Relaxed structures from a DFT study of Fe on Ga's site next to Li on Ga's site in Ga2O3 (C2/m); on the Ga site with 4 O at a mean 1.84 Å and the Ga site with 6 O at a mean 2.00 Å

They can include metastable forms, forms that only their symmetry keeps from distorting, and reference structures, such as a clean host or a free molecule. Many lattices were held, and may come from another functional. Learned potentials proposed many of the starting structures, and made any amorphous part.

A supercell with the defect (1 Fe, 66 Ga, 1 Li and 102 O atoms, charge +1, net moment 6 μB), relaxed in HSE06:
170
Lattice="-3.3507 -4.5598 -11.2842 -1.3888 -12.1593 5.641 -10.8679 6.0797 -5.6454" pbc="T T T"
Ga -13.536 1.514 -15.266
O -13.077 -4.556 -13.489
O -13.069 -1.511 -13.497
O -13.062 1.523 -13.494
Ga -10.185 -3.033 -12.93
Ga -10.175 -0.002 -12.948
O -9.192 -1.521 -12.646
O -9.241 -4.554 -12.451
Ga -13.446 -6.075 -12.353
Ga -13.424 -3.025 -12.347
Ga -13.404 0.005 -12.333
O -5.353 -4.524 -11.651
O -11.568 -6.078 -11.643
O -11.54 -3.04 -11.648
O -11.51 0 -11.648
O -7.351 -6.089 -11.005
O -13.61 -7.596 -10.924
O -13.609 -4.559 -10.924
O -7.427 -3.032 -10.914
O -13.567 -1.519 -10.923
Ga -11.758 -7.601 -10.275
Ga -11.759 -4.561 -10.273
Ga -11.681 -10.643 -10.239
Ga -5.585 -6.081 -10.242
Ga -5.547 -3.049 -10.24
Ga -11.672 -1.523 -10.241
Ga -11.675 1.517 -10.241
O -9.761 -7.62 -10.047
O -9.755 -4.565 -9.995
O -3.659 -6.079 -9.914
O -9.754 -1.529 -9.902
O -9.751 1.531 -9.928
Ga -8.727 -9.154 -9.654
Li -8.62 -6.12 -9.663
Ga -8.723 -3.022 -9.611
Ga -8.78 0.005 -9.622
O -12.015 -12.159 -9.08
O -11.984 -9.1 -9.083
O -5.893 -7.611 -9.086
O -11.976 -6.085 -9.098
O -5.913 -4.56 -9.066
O -11.993 -3.06 -9.087
O -5.913 -1.523 -9.079
O -12.006 -0.005 -9.082
O -12.007 3.035 -9.089
O -8.324 -12.177 -7.865
O -8.345 -9.114 -7.874
O -8.336 -3.091 -7.833
O -8.31 -0.015 -7.849
O -8.378 -6.246 -7.72
Ga -5.453 -10.63 -7.318
Ga -11.562 -9.129 -7.303
Ga -5.434 -7.59 -7.323
Ga -11.564 -6.079 -7.317
Ga -5.435 -4.555 -7.301
Ga -11.56 -3.045 -7.306
Ga -5.444 -1.52 -7.307
Ga -11.549 -0.009 -7.307
Ga -11.535 3.027 -7.316
O -10.545 -4.572 -7.081
O -4.476 -12.154 -7.02
O -10.569 -10.641 -7.023
O -4.464 -9.114 -7.01
O -10.551 -7.599 -7.047
O -4.451 -6.076 -7.005
O -4.451 -3.035 -7.009
O -10.564 -1.534 -7.015
O -10.548 1.504 -7.03
O -10.563 4.558 -7.032
Ga -8.668 -13.7 -6.7
Ga -8.665 -10.663 -6.723
Fe -8.662 -7.58 -6.68
Ga -2.536 -3.036 -6.697
Ga -8.662 -1.525 -6.684
Ga -8.651 1.516 -6.697
Ga -8.676 -4.56 -6.605
O -6.788 -13.671 -6.012
O -6.802 -10.614 -6.022
O -12.898 -9.115 -6.018
O -6.797 -7.592 -6.022
O -12.897 -6.081 -6.026
O -6.786 -4.577 -6.001
O -6.781 -1.536 -5.996
O -6.78 1.518 -6.006
O -8.837 -12.143 -5.291
O -8.842 -9.031 -5.336
O -2.695 -4.557 -5.277
O -8.827 -3.038 -5.257
O -2.698 -1.519 -5.296
O -8.817 -0.017 -5.269
O -8.825 3.037 -5.28
O -8.832 -6.041 -5.221
Ga -6.967 -12.163 -4.601
Ga -6.939 -9.112 -4.602
Ga -13.075 -7.601 -4.602
Ga -6.935 -6.06 -4.562
Ga -6.934 -3.027 -4.577
Ga -6.941 -0.002 -4.587
Ga -6.94 3.035 -4.592
O -5.04 -15.201 -4.264
O -5.063 -12.152 -4.274
O -5.043 -9.106 -4.279
O -11.16 -7.59 -4.298
O -5.029 -6.076 -4.272
O -11.163 -4.553 -4.301
O -5.035 -3.046 -4.269
O -11.163 -1.516 -4.273
O -5.04 -0.002 -4.274
O -11.144 1.517 -4.273
Ga -4.08 -13.673 -3.977
Ga -4.078 -10.635 -3.979
Ga -10.173 -9.101 -3.987
Ga -4.04 -7.594 -3.986
Ga -10.196 -6.071 -3.955
Ga -4.035 -4.556 -3.979
Ga -10.187 -3.035 -3.972
Ga -4.048 -1.522 -4.012
Ga -10.166 -0.002 -3.983
Ga -10.178 3.048 -3.99
O -7.312 -10.625 -3.453
O -7.282 -7.595 -3.443
O -7.258 -4.535 -3.409
O -7.234 -1.518 -3.388
O -7.267 1.509 -3.421
O -3.584 -13.673 -2.217
O -3.586 -10.639 -2.217
O -9.7 -9.117 -2.219
O -3.581 -7.599 -2.214
O -9.716 -6.079 -2.196
O -3.624 -4.536 -2.198
O -9.726 -3.039 -2.203
O -3.621 -1.524 -2.247
O -3.63 1.483 -2.194
Ga -6.838 -10.638 -1.674
Ga -6.827 -7.606 -1.664
Ga -6.834 -4.572 -1.633
Ga -6.835 -1.52 -1.603
O -5.847 -12.157 -1.386
O -5.839 -9.126 -1.387
O -5.841 -6.086 -1.369
O -11.969 -4.551 -1.392
O -5.89 -3.049 -1.158
Ga -3.931 -12.157 -1.056
Ga -3.927 -9.119 -1.055
Ga -3.918 -6.075 -1.061
Ga -10.05 -7.604 -1.04
Ga -10.078 -4.565 -1.048
Ga -3.887 -3.003 -1.016
Ga -3.902 -0.05 -1.01
O -2.033 -9.131 -0.374
O -8.164 -7.598 -0.364
O -2.027 -6.094 -0.376
O -8.196 -4.563 -0.362
O -1.989 -3.088 -0.377
O -4.089 -7.608 0.349
O -4.093 -10.649 0.357
O -10.224 -6.079 0.372
O -4.063 -4.578 0.352
Ga -2.21 -10.639 1.04
Ga -2.206 -7.598 1.04
Ga -2.175 -4.56 1.029
O -6.419 -9.132 1.364
O -6.411 -6.086 1.365
Ga -5.43 -7.616 1.643
Ga -5.43 -10.651 1.663
O -2.535 -12.161 2.196
O -2.554 -9.121 2.195
O -2.551 -6.075 2.193
Ga -2.077 -12.161 3.973
Ga -2.105 -9.119 3.971

A supercell with the defect (1 Fe, 66 Ga, 1 Li and 102 O atoms, charge +1, net moment 4 μB), relaxed in HSE06:
170
Lattice="-3.3507 -4.5598 -11.2842 -1.3888 -12.1593 5.641 -10.8679 6.0797 -5.6454" pbc="T T T"
Ga -13.534 1.51 -15.272
O -13.087 -4.551 -13.489
O -13.085 -1.512 -13.498
O -13.082 1.512 -13.493
Ga -10.18 -3.027 -12.926
Ga -10.167 0.003 -12.945
O -9.182 -1.513 -12.642
O -9.231 -4.547 -12.466
Ga -13.42 -6.082 -12.342
Ga -13.425 -3.026 -12.345
Ga -13.409 0 -12.331
O -5.345 -4.517 -11.658
O -11.556 -6.049 -11.65
O -11.539 -3.026 -11.65
O -11.508 0.002 -11.65
O -7.364 -6.082 -11.029
O -13.561 -7.595 -10.923
O -13.612 -4.543 -10.928
O -7.415 -3.026 -10.924
O -13.569 -1.515 -10.919
Ga -5.6 -6.084 -10.263
Ga -11.763 -4.565 -10.27
Ga -11.674 -10.626 -10.23
Ga -11.657 -7.593 -10.226
Ga -5.533 -3.054 -10.245
Ga -11.668 -1.525 -10.243
Ga -11.679 1.512 -10.239
O -9.762 -4.547 -10.003
O -9.753 -10.601 -9.862
O -9.838 -7.573 -9.925
O -3.67 -6.08 -9.916
O -9.749 -1.531 -9.901
O -9.755 1.52 -9.926
Li -8.717 -6.162 -9.751
Ga -8.835 -9.01 -9.685
Ga -8.712 -3.022 -9.626
Ga -8.782 -0.001 -9.609
O -12.007 -12.149 -9.075
O -12.054 -9.118 -9.058
O -5.92 -7.608 -9.095
O -12.046 -6.057 -9.075
O -5.916 -4.565 -9.076
O -11.992 -3.057 -9.085
O -5.907 -1.534 -9.077
O -12.002 -0.011 -9.08
O -12.008 3.029 -9.09
O -8.318 -12.142 -7.843
O -8.384 -8.979 -7.793
O -8.327 -3.081 -7.845
O -8.306 -0.006 -7.841
O -8.393 -6.301 -7.725
Ga -5.443 -10.639 -7.311
Ga -11.561 -9.134 -7.307
Ga -5.435 -7.598 -7.35
Ga -11.549 -6.08 -7.328
Ga -5.436 -4.564 -7.314
Ga -11.553 -3.046 -7.309
Ga -5.442 -1.528 -7.303
Ga -11.557 -0.008 -7.301
Ga -11.551 3.027 -7.313
O -10.518 -4.577 -7.098
O -4.461 -12.157 -7.015
O -10.555 -10.633 -7.011
O -4.475 -9.111 -7.003
O -10.515 -7.605 -6.975
O -4.469 -6.089 -6.995
O -4.457 -3.047 -7.012
O -10.563 -1.532 -7.013
O -10.555 1.506 -7.029
O -10.563 4.552 -7.034
Ga -8.657 -13.698 -6.703
Fe -8.667 -7.587 -6.682
Ga -2.537 -3.041 -6.703
Ga -8.659 -1.512 -6.686
Ga -8.658 1.522 -6.682
Ga -8.676 -10.672 -6.648
Ga -8.67 -4.526 -6.619
O -6.859 -7.61 -6.072
O -6.777 -13.665 -6.015
O -6.802 -10.603 -6.019
O -12.895 -9.115 -6.019
O -12.881 -6.087 -6.033
O -6.809 -4.619 -6.027
O -6.786 -1.541 -5.999
O -6.779 1.521 -5.995
O -8.828 -12.145 -5.269
O -8.843 -9.053 -5.307
O -8.848 -6.161 -5.299
O -2.698 -4.561 -5.277
O -8.827 -3.054 -5.263
O -2.698 -1.519 -5.298
O -8.825 -0.008 -5.269
O -8.827 3.039 -5.272
Ga -6.947 -12.182 -4.586
Ga -6.946 -9.137 -4.576
Ga -13.084 -7.607 -4.601
Ga -6.926 -6.063 -4.568
Ga -6.94 -3.012 -4.556
Ga -6.945 0.011 -4.581
Ga -6.93 3.049 -4.585
O -5.023 -15.195 -4.271
O -5.045 -12.161 -4.275
O -5.049 -9.102 -4.286
O -11.171 -7.61 -4.288
O -5.033 -6.079 -4.281
O -11.132 -4.568 -4.33
O -5.039 -3.049 -4.3
O -11.161 -1.52 -4.275
O -5.041 0.007 -4.272
O -11.164 1.517 -4.271
Ga -4.034 -13.676 -3.988
Ga -4.076 -10.633 -3.98
Ga -10.186 -9.114 -3.968
Ga -4.037 -7.595 -3.978
Ga -10.204 -6.101 -3.961
Ga -4.036 -4.555 -3.975
Ga -10.184 -3.038 -3.968
Ga -4.054 -1.52 -4.016
Ga -10.176 0.003 -3.981
Ga -10.19 3.047 -3.993
O -7.273 -7.596 -3.456
O -7.3 -10.644 -3.44
O -7.305 -4.559 -3.443
O -7.263 -1.497 -3.401
O -7.261 1.525 -3.416
O -3.577 -1.514 -2.267
O -3.592 -13.677 -2.213
O -3.601 -10.634 -2.214
O -9.692 -9.118 -2.209
O -3.588 -7.598 -2.207
O -9.707 -6.086 -2.211
O -3.596 -4.553 -2.203
O -9.709 -3.04 -2.208
O -3.616 1.496 -2.202
Ga -6.835 -10.645 -1.658
Ga -6.829 -7.603 -1.664
Ga -6.833 -4.561 -1.656
Ga -6.826 -1.522 -1.611
O -5.848 -12.164 -1.377
O -5.845 -9.125 -1.388
O -5.847 -6.083 -1.377
O -11.947 -4.553 -1.398
O -5.842 -3.046 -1.405
Ga -3.926 -12.16 -1.062
Ga -3.931 -9.117 -1.05
Ga -10.05 -7.6 -1.033
Ga -3.931 -6.067 -1.048
Ga -10.049 -4.56 -1.039
Ga -3.919 -3.001 -1.04
Ga -3.894 -0.049 -1.03
O -2.025 -9.138 -0.376
O -8.158 -7.598 -0.358
O -2.034 -6.095 -0.366
O -8.179 -4.584 -0.37
O -2.005 -3.087 -0.379
O -4.086 -10.649 0.356
O -4.088 -7.607 0.357
O -10.222 -6.088 0.364
O -4.096 -4.567 0.366
Ga -2.198 -10.642 1.032
Ga -2.206 -7.595 1.045
Ga -2.206 -4.559 1.024
O -6.404 -9.103 1.374
Ga -5.429 -10.636 1.657
Ga -5.423 -7.572 1.66
O -2.514 -12.156 2.19
O -2.532 -9.126 2.195
O -2.563 -6.074 2.206
Ga -2.064 -12.16 3.97
Ga -2.086 -9.123 3.974
